Computed values

## Ti2MoC2N (R-3m), (10-14) surface
r2SCAN results
E_surf: 2.4 J/m2

## CsAl2I6F (Pa-3), (100) surface
r2SCAN results
E_surf: 0.0 J/m2

## nitryl fluoride (NO2F) (C2/c, No. 15), (20-1) slab
r2SCAN+rVV10 results
E_surf: 0.1 J/m2

## magnesium cobalt sulfide (MgCo2S4) (Fd-3m, No. 227), (100) slab, non-spin-polarized
r2SCAN results
remark: may be polar
E_surf: 0.9 J/m2

## Hf3BeB5 (P-62m, No. 189), (30-32) slab
PBEsol results
E_surf: 3.5 J/m2

## Ca2Rh3In (P63/mmc, No. 194), (10-12) slab
r2SCAN results
E_surf: 1.1 J/m2

## beta1-Cu3Al, (211) slab
r2SCAN results
E_surf: 1.6 J/m2

## BaTaVO6 (Pmc21, No. 26), (103) slab
r2SCAN+rVV10 results
remark: may be polar
E_surf: 1.0 J/m2

## Ga9ON7 (P3m1, No. 156), (0001) slab
r2SCAN results
E_surf: 0.3 J/m2

## CaZnTaN3 (Cc, No. 9), (111) slab
r2SCAN results
E_surf: 1.6 J/m2

## BeCl2 (Cmce), (131) surface
r2SCAN+rVV10 results
remark: perhaps lowered by a distortion
E_surf: 0.2 J/m2

## Cd9Ga4Te11 (Pmm2, No. 25), (001) slab
r2SCAN+rVV10 results
E_surf: 0.5 J/m2

## Sc2HfC2 (P-3m1), (0001) surface
r2SCAN+D4 results
E_surf: 1.2 J/m2

## Zr4O5N2 (P1, No. 1), (010) slab
r2SCAN results
E_surf: 1.3 J/m2

## Hf5Si3B (P63/mcm, No. 193), (10-12) slab
PBEsol results
E_surf: 2.3 J/m2

## HfTaCN (P-3m1), (10-12) surface
r2SCAN results
E_surf: 2.5 J/m2

## TlAlO3 (P63/mmc, No. 194), (20-21) slab
r2SCAN results
remark: may be polar
E_surf: 1.0 J/m2

## Dy2LuPbB (P4/mmm, No. 123), (110) slab
r2SCAN results
E_surf: 1.3 J/m2

## InTaS2 (P-6m2, No. 187), (0001) slab
r2SCAN results
E_surf: 0.3 J/m2

## Bi2Sb2Te (R-3m, No. 166), (01-15) slab
r2SCAN+rVV10 results
E_surf: 0.4 J/m2

## BaHfTe3 (Pnma), (110) surface
r2SCAN results
E_surf: 0.4 J/m2

## Cu2Au (Cmmm), (010) surface
r2SCAN results
E_surf: 1.2 J/m2

## Fe5AlS8 (F-43m, No. 216), (100) slab, non-spin-polarized
PBEsol results
E_surf: 0.7 J/m2

## Zr4Ni4GaGe2As (I-42m), (101) surface, no spin
r2SCAN results
remark: may be polar
E_surf: 2.2 J/m2